Simulation summary

When the orthorhombic Mg2 Pt1 Sr1 (001) surface [Cmcm, #63] (4.1 Å slab) is calculated with PBEsol, the density of electronic states g(E) within roughly 0.2 eV on either side of the Fermi level is 0.473 states/eV per atom. We ran MS-B86bl on the hexagonal Al3 Pt1 Si2 Y3 (10-10) surface [P-62m, #189] (5.9 Å slab) and found that its density of electronic states g(E) within roughly 0.2 eV on either side of the Fermi level is 0.327 states/eV per atom. We ran HSE06 on the (101) surface of Mg4ZnIn5 [P4/mmm] (6.3 Å film) (remark: doubtful) and found that its density of electronic states g(E) within roughly 0.2 eV on either side of the Fermi level is 0.300 states/eV per atom. When YSc4 [I4/mmm] is calculated with LDA, the density of electronic states g(E) within roughly 0.2 eV on either side of the Fermi level is 1.954 states/eV per atom. We ran r2SCAN on orthorhombic Al2 B2 Co1 Mn2 [Cmmm, #65] and found that its density of electronic states g(E) within roughly 0.2 eV on either side of the Fermi level is 0.281 states/eV per atom, its spin polarisation of the electronic states near the Fermi level is 57.69 % and its maximum local spin moment is 0.668 μB. When the tetragonal Co1 Fe4 Ni1 Pt2 (110) surface [P4mm, #99] (5.7 Å slab) is calculated with PBEsol, the density of electronic states g(E) within roughly 0.2 eV on either side of the Fermi level is 0.878 states/eV per atom and the maximum local spin moment is 3.173 μB. When a (11-20) film of Pt2NiAg (about 8 Å thick, with Zn for the outermost Ag) is calculated with PBEsol, the density of electronic states g(E) within roughly 0.2 eV on either side of the Fermi level is 1.354 states/eV per atom, the spin polarisation of the electronic states near the Fermi level is -52.12 % and the maximum local spin moment is 0.866 μB. We ran GAM on the tetragonal Ru2 Y3 Zn1 (101) surface [P4/mmm, #123] (12.9 Å slab) and found that its density of electronic states g(E) within roughly 0.2 eV on either side of the Fermi level is 0.701 states/eV per atom.